Computed values

Crystal	Space group	Functional	DMFT gap in the paramagnetic phase [eV]	Mass enhancement m*/m from DFT+DMFT	Sommerfeld constant per formula unit calculated within DMFT [mJ/(mol K²)]	Highest DMFT-calculated instantaneous local moment along the quantization axis [μB]	Largest screened local moment along one axis from paramagnetic DMFT [μB]
Lu2Ru	I4/mcm	r2SCAN+DMFT at 600 K with a fixed double counting, paramagnetic	0.0	1.00	3.6	1.41	0.10